Computed values

Task: estimate the PET-OMAD-S (machine-learned potential) result for Au1 Ta5 (C2/m, no. 12).
Answer: energy of formation -0.03 eV/atom